First-principles data

2H-MoTe2:Se (P63/mmc, [Se] = 2.6×10²⁰ cm⁻³, 1% of Te sites), bulk, neutral dopants in a periodic supercell, pristine r2SCAN+rVV10 lattice constants, 3m site symmetry
functional: r2SCAN+rVV10
remark: not checked against measurements
mean nearest-neighbor distance of Se: 2.546 Å
displacement of Se from the lattice site: 0.22 Å
mean nearest-neighbor distance of the replaced atom in the undoped host: 2.722 Å